Calculated properties

hexagonal GaN, Zn substitutional on Ga adjacent to a F interstitial (Zn_Ga–Fᵢ), charge -1, spin 1/2, about Cs symmetry, nucleus: Ga with 4 N at 1.94 to 1.96 Å, 1.94 Å from the atom with the most spin, mean of 2 alike
functional: PBEsol on HSE06 geometries
remark: the isotropic part lacks core polarization
A_iso(⁶⁹Ga): -67.7 MHz
axial hyperfine coupling constant b of ⁶⁹Ga (with A∥ = a + 2b): -1.42 MHz

the gas-phase ligand exchange ReF6 + SiH3N(CH3)2 → Re(N(CH3)2)F5 + SiH3F
functional: PBE0-D3(BJ)//ωB97X-D3(BJ)
remark: not checked against measurements; strong spin-orbit coupling is left out
reaction enthalpy ΔHr (298 K): -156.8 kJ mol⁻¹

In-Ga-Zn oxide (amorphous, 3:1:2 metal atomic ratio), O atom (neighbours Ga at 1.88 Å (which has 4 O), In at 2.08 Å (5 O), Zn at 2.16 Å (4 O), In at 2.28 Å (6 O); 2.06 Å from the defect) at an O vacancy (charge +2; the missing O was bonded to 1 In, 1 Ga and 1 Zn; nearest metals Zn at 1.8 Å, Ga at 2.0 Å, In at 2.6 Å, In at 3.3 Å and In at 3.4 Å)
functional: r²SCAN ΔSCF
remark: not checked against measurements; a learned potential made the glass; the structure isn't a minimum in HSE06; without the cell's charged background, about 0.2 eV higher per unit of positive charge
O 1s core-level shift (CLS) from the mean O binding energy in the pristine film: 0.54 eV

gaseous Zr(OH)3, name: trihydroxozirconium
functional: binary-encounter-Bethe (BEB) theory on G0W0 levels//ωB97X-D3(BJ)
remark: not checked against measurements
8 eV total electron ionisation (EI) cross-section: 0.356 Å²
10 eV total electron ionisation (EI) cross-section: 0.755 Å²
12 eV total electron ionisation (EI) cross-section: 1.15 Å²
15 eV total electron ionisation (EI) cross-section: 2.64 Å²
20 eV total electron ionisation (EI) cross-section: 4.94 Å²
30 eV total electron ionisation (EI) cross-section: 8.00 Å²

isolated Co adatom on Mo(110) with 25% Mn in the top layer
functional: RPBE
remark: the same calculation in r2SCAN+rVV10 missed its lab check on metal adatoms; the added element's arrangement is assumed
adsorption energy relative to the free atom (negative = bound): -3.874 eV

Nb_i in a-SiCN:H ([H] = 39 at.%), charge state +1, averaged over the lowest-energy site in each cell
functional: r²SCAN
remark: this method missed its lab check; the glass is a bond-switching model
minimum interatomic distance to Nb: 1.83 Å

HfN [Fm-3m], V on Hf's site, rich limits set by the pure elements or spontaneous vacancies, ignoring other compounds
functional: RPBE on r²SCAN geometries
remark: not checked against measurements
V impurity formation energy in the Hf-rich limit, referenced to bulk V: 1.01 eV
V impurity formation energy in the N-rich limit, referenced to bulk V: 0.25 eV

wurtzite ZnO [P63mc], Ag on Zn's site next to N on O's site, charge +1, spin 1/2, about Cs symmetry, nucleus: O with 4 Zn at 1.95 to 1.99 Å, 4.78 Å from the atom with the most spin, mean of 2 alike
functional: HSE06
remark: this charge is never the stable one; the ground state is unsure
¹⁷O isotropic hyperfine coupling constant: 7.51 MHz
¹⁷O anisotropic HFCC A_aniso (A∥ = A_iso + 2A_aniso): 2.45 MHz
¹⁷O NQCC: -0.90 MHz
ηQ: 0.26
spin density integrated over the atom's Voronoi cell: -0.016 electrons
Ns↑ − Ns↓ in the atom's PAW sphere: -0.001 electrons

transfer of one hydrogen atom from NH₃* to the surface, leaving NH₂*, on Rh(211) initially covered with 1.7 Cp rings/nm², simulation cell of 1.78 nm² in the surface plane
functional: rev-vdW-DF2
remark: this method missed its lab check on clean surfaces' barriers; the search may have missed a lower arrangement of the layer; any barrier to entering the layer is left out
transition-state energy referenced to the vapor-phase reactant: -0.18 eV

extra W atom in PSG with P:Si = 1:8, ensemble mean over amorphous models, lowest-energy site in each
functional: HSE06 on r²SCAN geometries
remark: not checked against measurements; the glass is a bond-switching model
E(+/0) - E_VBM: 2.78 eV

hydroxylated m-HfO₂(-111) with 2.3 terminal and 2.3 bridging OH per nm², reaction O-H* + AlHMe2 → O-AlMe2* + H2 (first ligand exchange), periodic cell with a 1.31 nm² cross section
functional: HSE06-D3(BJ)//r²SCAN+rVV10
theoretical energy gap of the unreacted thin slab including surface states: 5.93 eV
position of the slab's highest filled level on the vacuum scale prior to the reaction step: -7.75 eV
lowest unoccupied energy level of the starting slab with respect to vacuum: -1.82 eV
theoretical thin-slab band gap with surface states for the product surface after any gaseous product has desorbed: 5.33 eV
E_HOMO − E_vac of the slab after the reaction step with any gaseous product removed: -7.17 eV
E_LUMO − E_vac of the slab after reaction, with any gaseous byproduct removed: -1.83 eV

hydroxylated hexagonal La2O3(0001), with 10.0 OH per nm², surface O atom (bonded to H and 3 La; 0.3 Å below the adsorbate-free surface's top heavy atom) beside the adsorbed product of the step O-H* + TaCl5 → O-TaCl4* + HCl, coverage 0.83 per nm²
functional: PBEsol ΔSCF on r²SCAN+rVV10 geometries
remark: its lab check passed, but had no case like this; one of several forms of this termination; the surface is metastable, as it has a lower form; the substrate's O line converged slowly; the product may have lower forms; a little less sure, as it converged slowly
O 1s core-level shift with respect to the substrate line: 1.87 eV

In-Ga-Zn oxide (amorphous, 2:3:1 metal atomic ratio), Ga atom (bonded to 5 O; 2.38 Å from the defect) at interstitial H (charge +1; as a hydroxyl; nearest metals Ga at 2.4 Å, Ga at 2.5 Å, In at 2.7 Å, Ga at 2.9 Å and Ga at 3.0 Å)
functional: LAK on r²SCAN geometries
remark: such values missed their lab check; a learned potential made the glass
⁷¹Ga quadrupolar coupling constant C_Q: -8.0 MHz

layered hexagonal (held flat) GaN with Mg on 16.7% of the cation sites and Ti on 16.7% of the cation sites, clamped to the wurtzite phase's (0001) plane at -2% biaxial strain, one quasi-random Ga32Mg8Ti8N48 cell
functional: LDA
remark: the same calculation in HSE06 missed its lab check
theoretical band-gap energy (counting any defect levels): 1.2 eV

Al(CH₃)₃* → Al(CH₃)₂* + CH₃* over RhAl(110) terminated by Al and Rh, CH₃ precoverage 7.9 nm⁻², simulation cell of 1.01 nm² in the surface plane
functional: harmonic transition-state theory on r²SCAN+rVV10//rev-vdW-DF2
remark: the same calculation in rev-vdW-DF2 missed its lab check on clean surfaces' barriers; the barrier may be too high, as the path starts above the reactants' lowest state
log10 of the site-normalized backward rate constant in s⁻¹ at unit coverages, 300 °C: 7.2
log10 of the unblocked reaction probability per gas-surface encounter at 300 °C (no blocking by the layer): -12.0

reaction Pt(CH3)2(cod)* + H* → Pt(CH3)(cod)* + CH4* on Pt(111), cod: 1,5-cyclooctadiene
functional: rev-vdW-DF2
remark: this method puts whole depositions too far uphill
reaction energy with each species adsorbed separately: -0.48 eV

bulk CdTe (F-43m) in which 1.56% of the cadmium sites are occupied by indium (impurity density 2.3×10²⁰ cm⁻³), without spin-orbit coupling, r2SCAN+rVV10 cell size and shape kept as before doping, periodically spaced neutral dopants
functional: LAK on r²SCAN geometries
remark: not checked against measurements; its carriers are neither clearly free nor bound
net magnetic moment per dopant: 0.39 μB
site-projected magnetic moment of In: 0.10 μB
magnetic moment on the atoms neighboring In: 0.15 μB

Ge(111), each top Ge atom capped by one H, after adsorption of 0.8 HF nm⁻², lateral cell area of 1.25 nm²
functional: HSE06//r²SCAN+rVV10
remark: a rebuilt layer, which a real surface needn't reach; r2SCAN+rVV10 missed its lab check on level shifts
vacuum level offset between the modified and unmodified surfaces (modified minus unmodified), referenced to the bulk-like region of the slab: 0.52 eV

β-Si₃N₄(0001) with NH₂ at 6.0 × 10¹⁴ cm⁻² and NH at 6.0 × 10¹⁴ cm⁻², reaction N-Zr(NH2)2(NMe2)* + NH3 → N-Zr(NH2)3* + HNMe2 (co-reactant's ligand exchange; following N-H* + Zr(NMe2)4 → N-Zr(NMe2)3* + HNMe2 and then N-Zr(NMe2)3* + NH3 → N-Zr(NH2)(NMe2)2* + HNMe2 and then N-Zr(NH2)(NMe2)2* + NH3 → N-Zr(NH2)2(NMe2)* + HNMe2; the grafted Zr is bonded to one N, one NH and one NH2 of the surface), periodic cell with a 1.50 nm² cross section
functional: transition-state theory on rev-vdW-DF2//r²SCAN+rVV10
remark: r2SCAN+rVV10 missed its lab check on barriers; the products lie above the transition state
common logarithm of the rate coefficient in s⁻¹ for reaction from the adsorbed state at T = 300 °C: 6.4
common logarithm of the rate coefficient in s⁻¹ for reaction from the adsorbed state at T = 400 °C: 7.3

α-cristobalite SiO2(101) with 4.9 single silanols per nm², band of the bend of OH bonded to Si (mixed with the Si-O stretch of OH bonded to Si; motion of the slab's own bonds; the 2nd highest in wavenumber of 3 such; one mode per cell) at the reacting site before the step B-O-H* + HfCl4 → B-O-HfCl3* + HCl (earlier: BCl3 binds at O-H and loses Cl as HCl, then H2O replaces the grafted group's Cl with OH, releasing HCl (twice)), 1.6 nm² cell
functional: r²SCAN+rVV10
remark: not checked against measurements
infrared intensity per cell for polarization perpendicular to the surface: 180 km/mol

MoCl₅ on bare, buckled-dimer Si₀.₅Ge₀.₅(100) with p(2×2) periodicity, coverage 0.82 × 10¹⁴ cm⁻², molecular state
functional: r²SCAN+rVV10
remark: this method missed its lab check; the gap nearly closes, so it's sensitive to the cell and method; one random arrangement of the alloy; at best metastable, as a reacted form is lower in r2SCAN+rVV10
energy of adsorption, negative when adsorption is favorable: -3.00 eV

Ga vacancy near the GaN(1-100)/SiO₂ interface, interface 2, 4.3 Å into GaN, 4×N coordination
functional: HSE06
remark: one site in one model; this method missed its lab check
optical (vertical) defect level for charge -2 → -3, referenced to the valence band edge of GaN: 3.12 eV
Franck-Condon shift in the final state of the -2 → -3 charge transition: 0.71 eV
optical (vertical) defect level for charge -3 → -2, referenced to the valence band edge of GaN: 1.80 eV
Franck-Condon shift in the final state of the -3 → -2 charge transition: 0.61 eV
1D configuration coordinate offset ΔQ, charge states -2/-3: 1.8 amu^½ Å

In-Ga-Zn oxide (amorphous, 1:2:1 metal atomic ratio), O atom (of a hydroxyl; neighbours Ga at 1.89 Å (which has 4 O), Ga at 1.97 Å (5 O); H at 0.984 Å; 0.98 Å from the defect) at interstitial H (charge +1; as a hydroxyl; nearest metals Ga at 2.3 Å, Ga at 2.4 Å, In at 2.8 Å, Ga at 2.9 Å and In at 3.0 Å)
functional: r²SCAN
remark: such values missed their lab check; a learned potential made the glass; includes a lasting rearrangement of the glass
¹⁷O quadrupolar coupling constant C_Q: 7.89 MHz
asymmetry parameter η of the electric field gradient tensor: 0.32

InGaZnO₄ (amorphous), reaction Ga-O + CH3OH → Ga-OCH3 + H-O of one molecule with one Ga-O bond, d(Ga–O) = 1.86 Å, chosen as typical, attacked GaO_5 site, leaving O coordinated by 2 Ga, 1 In and 1 Zn (91°, 100°, 158° to the bond)
functional: r²SCAN on r²SCAN+rVV10 geometries
remark: barely checked against measurements; a learned potential made the glass; other bonds change too; probably about 0.2 eV too low, to judge by coupled cluster on molecules; the search is unsure in glasses with a metal; the attacked bond doesn't fully break; includes a lasting rearrangement of the glass
transition state energy ETS (referenced to the free gas and pristine glass): 3.27 eV

BF₃ adsorbed on fluorinated bixbyite Y₂O₃(111) with 3.1 bridging F per nm², coverage 0.52 × 10¹⁴ cm⁻², molecular state
functional: RPBE-D3//r²SCAN+rVV10
remark: not checked against measurements
energy of adsorption, negative when adsorption is favorable: -2.02 eV

amorphous In-Zn-O with In:Zn = 5:1, O atom (neighbours In at 2.14 Å (which has 6 O), In at 2.16 Å (6 O), In at 2.17 Å (5 O), In at 2.21 Å (5 O); 3.04 Å from the defect) at an O vacancy (charge 0; the missing O was bonded to 3 In; nearest metals In at 2.3 Å, In at 2.3 Å, In at 2.4 Å, In at 2.8 Å and In at 3.2 Å)
functional: LAK with a full core hole on r²SCAN geometries
remark: such values missed their lab check; a learned potential made the glass
O K-edge XANES onset shift (same atom, with defect minus without): -0.41 eV
O K-edge XAS spectral centroid relative to that of the same atom in the absence of the defect: -0.13 eV

gas-phase dissociation TaCl3(OiPr)2 → TaCl3(OiPr) + OiPr
functional: B2GP-PLYP-D3(BJ)//ωB97X-D3(BJ)
remark: not checked against measurements
D_0: 4.56 eV

bare MgO(100), ordered monolayer of the phosphonic acid C10H6F17O3P (R-PO(OH)2 → RPO3H* + H*, R = 1H,1H,2H,2H-perfluorodecyl, H* on a surface anion)
functional: optB88-vdW on rev-vdW-DF2 geometries
remark: this kind of calculation missed its lab check; at one density or more, protons moved, so the layer isn't quite the equation's product; at one density or more, the molecules pull a cation off the surface, and may etch it
surface coverage that minimizes the energy per molecule (out of 2.84, 3.25 and 3.79): 3.79 molecules/nm²

reaction N2* → 2 N* on Al/Cu-terminated η2-CuAl(001) (axes b < c < a)
functional: rev-vdW-DF2
remark: not checked against measurements
reaction energy with each species adsorbed separately: -0.70 eV

zinc-blende AlAs, H interstitial (Hᵢ), total magnetic moment 0 μB for q = +1 and 1 μB for q = 0
functional: HSE06
remark: one charge is never the lowest (negative U)
E(+/0) - E_VBM: 1.60 eV
donor ionization energy (+/0): 0.48 eV

CoSi₂ [No. 225], Ni on Co's site near Co on Si's site
functional: r²SCAN
Δr(Ni, nearest ideal Co site): 0.00 Å

gaseous GaCl(OEt), name: chloro(ethoxo)gallium
functional: G0W0@ωB97X-D3(BJ)//ωB97X-D3(BJ)
remark: not checked against measurements
binding energy of occupied level 7 counted down from the HOMO, degenerate levels counted once: 11.8 eV
binding energy of occupied level 8 counted down from the HOMO, degenerate levels counted once: 13.1 eV
binding energy of occupied level 9 counted down from the HOMO, degenerate levels counted once: 13.6 eV
binding energy of occupied level 10 counted down from the HOMO, degenerate levels counted once: 13.6 eV
binding energy of occupied level 11 counted down from the HOMO, degenerate levels counted once: 14.0 eV
binding energy of occupied level 12 counted down from the HOMO, degenerate levels counted once: 15.0 eV